Calculated properties

crystal	symmetry	system	functional	remark	result	experiment
Nb$_{2}$W$_{2}$CN$_{3}$	Pm, No. 6	Mo$_{W}$ center (next to 2 C and 4 N), substitution level 1/6	PBEsol	-	substitutional energy -0.20 eV	-
YNi2Si2	I4/mmm	(100) surface, 7.9 Å film	PBEsol	-	electronic DOS in a window of about ±0.2 eV centered on the Fermi energy 0.664 states/eV per atom	-
Ag	-	(001) slab, film thickness 6.1 Å	PET-OMAD-S (machine-learned potential)	-	surface formation energy 1.17 J/m2	Ag (Fm-3m): mean surface energy = 1.14 J/m² (crystal-vapor)
MoSeTe	P-3m1	sheet, 2 layers	PBE+D3(BJ)	-	mean NN distance 2.598 Å; thickness d from the bottommost to the topmost atom 9.996 Å; avg. interlayer spacing 6.415 Å	-
SbVS$_{4}$	P2/m, No. 10	-	LDA	doubtful	electronic DOS in a window of about ±0.2 eV centered on the Fermi energy 0.395 states/eV per atom	-
GeCr$_{2}$SiTe$_{6}$	R3, No. 146	ultrathin sheet, 2-layer	rVV10	-	ionization potential (IP) 5.15 eV	-
Al$_{5}$GaN$_{6}$	P31m, No. 157	-	PBEsol	-	conduction-band effective mass 0.29 m_0	-
Al$_{6}$P$_{2}$AsSb$_{3}$	Pmm2, No. 25	neutral V$_{Al}$ center (site 1 of 6), 24-atom supercell, referenced to the pure elements	r2SCAN	-	formation energy E$_{f}$ 4.70 eV	-
La$_{2}$MnGa$_{6}$	-	(111) slab, ~10 Å thick, indexed on the ordered crystal's axes, outermost Ga replaced by Ge	PBEsol	-	vacuum work function 3.95 eV	-
TaSnS$_{4}$	P2/m, No. 10	ultrathin sheet, 1 monolayer	LDA	-	electronic DOS in a window of about ±0.2 eV centered on the Fermi energy 0.414 states/eV per atom	-
D019 Zr$_{3}$Al	-	(0001) slab, film thickness 10.0 Å	optB86b-vdW	-	electronic DOS in a window of about ±0.2 eV centered on the Fermi energy 1.519 states/eV per atom	-
Sr$_{6}$GaN$_{5}$	P6$_{3}$/mcm, No. 193	neutral V$_{Sr}$ center, 24-atom host supercell	PBEsol	-	average displacement of first-nearest-neighbor atoms away from the defect site 0.201 Å; maximum host-atom displacement 0.379 Å	-
PtCoOSe	R3m, No. 160	(11-20) slab, film thickness 4.6 Å	PBE	-	vacuum work function 4.73 eV	-
Al$_{2}$TaNbO$_{8}$	Pnc2, No. 30	neutral V$_{Al}$ center (site 2 of 2), 48-atom host supercell	r2SCAN	-	largest single-site spin moment (m$_{max}$) 0.693 μB	-
Mg2ZnO3	P-3m1	Au substituting for Zn, 1 in 4	PBEsol	-	net spin magnetic moment per cell 0.999 μB; largest single-site spin moment (m$_{max}$) 0.489 μB	-
Ni$_{2}$InSb	Pmn2$_{1}$, No. 31	-	PBEsol	without LO-TO splitting	highest phonon wavenumber at q = 0 (without LO–TO splitting) 229 cm-1	-